Calculated properties

Formula & System & Functional & Remark & Parent-crystal ΔE vs. bulk monoclinic (P21/c) [meV per cation] \\
\hline
free-standing (010) slab of polar orthorhombic (Pca21) HfO$_2$ with 2 cation layers & polar axis ∥ c, surface O-to-F exchange (2 F per O) at a coverage of 2 exchanged O per 26 Å² on each face & HSE06 on r²SCAN+rVV10 geometries & not checked against measurements & 72.4 \\
slab model of the tetragonal Hf$_{0.5}$Zr$_{0.5}$O$_2$ (001) surface (P42/nmc, free-standing, 6 cation layers) & indices defined for lattice constants 3.6, 3.6, 5.2 Å, hafnium and zirconium occupying alternate planes, double-sided adsorption with 1 HF per side in a 26 Å² cell & HSE06 on r²SCAN+rVV10 geometries & not checked against measurements & 124.3 \\
slab model of the tetragonal ZrO$_2$ (001) surface (P42/nmc, free-standing, 2 cation layers) & both surfaces with 2 × (2 F in place of one O) per 26 Å² cell each, indexed to a 3.6 Å × 3.6 Å × 5.2 Å cell & r²SCAN+rVV10 & not checked against measurements & 60.9 \\